compound; symmetry; system; method; result; expt.
spinel Si3N4; -; -; HSE06; calculated band gap 4.76 eV; band gap 4.8 eV (c (cubic))
Hf2MnIn; P4/mmm; -; r2SCAN; "density 11.81 g/cm³; energy above competing phases 78 meV/atom; cohesive energy 4.73 eV/atom; states at Fermi level 0.24 per eV per atom"; -
Ta4O5; I4_1/amd; -; r2SCAN; formation energy -2.38 eV/atom; -
PtSnS3; R3m; -; rev-vdW-DF2; "density 6.56 g/cm³; energy above competing phases 86 meV/atom; states at Fermi level 0.19 per eV per atom"; -
CsCuZnF6; Cm; -; r2SCAN+U; calculated band gap 0.46 eV; -
AgAsO3; C2/c; -; r2SCAN; magnetic moment 0.00 μB/atom; -
LiCd2AlTe4; I-4; (100) surface; r2SCAN; surface energy 0.49 J/m2; -
ReCoB; Pnma; -; r2SCAN; "shear modulus 148 GPa; Young's modulus 393 GPa"; -